DFT results

dissociation of [Y(C2H5O7P2)(H2O)6] into [Y(C2H4O7P2)(H2O)4]⁻, H⁺ and 2 H2O in water, ligand, in any protonation state: 1-hydroxyethane-1,1-diphosphonate by PBE0-D3(BJ)/SMD//B3LYP-D4 with no outer waters and a literature proton hydration energy (remark: the same calculation in ωB97M-V/SMD missed its lab check; the method's mean absolute error on like measurements is 4.1 log units) => pKa value at 25 °C 7.8